{"formula": "AlHg₂CuTe₄", "sg": "I4̄2m, #121", "xc": "r2SCAN", "shear modulus [GPa]": 19, "Young's modulus [GPa]": 50}
{"formula": "Mg5NbRh6", "sg": "P-3m1", "xc": "r2SCAN", "shear modulus [GPa]": 70, "Young's modulus [GPa]": 181}
{"formula": "Al₂₀Cr₂Zr", "sg": "Fd3̄m, #227", "xc": "r2SCAN", "shear modulus [GPa]": 56, "Young's modulus [GPa]": 141}
{"formula": "MnDySi", "sg": "Pnma, #62", "xc": "r2SCAN", "shear modulus [GPa]": 58, "Young's modulus [GPa]": 143}
{"formula": "double perovskite MoZnBa₂O₆", "xc": "r2SCAN", "shear modulus [GPa]": 63, "Young's modulus [GPa]": 165}
{"formula": "BiPbTl₂", "sg": "P4mm, #99", "xc": "PBEsol", "shear modulus [GPa]": 11, "Young's modulus [GPa]": 31}
{"formula": "Al₃Ag₂Y", "sg": "P6/mmm, #191", "xc": "r2SCAN", "shear modulus [GPa]": 62, "Young's modulus [GPa]": 154}
{"formula": "Zr₄MgC₃", "sg": "R3̄m, #166", "xc": "r2SCAN", "shear modulus [GPa]": 83, "Young's modulus [GPa]": 203}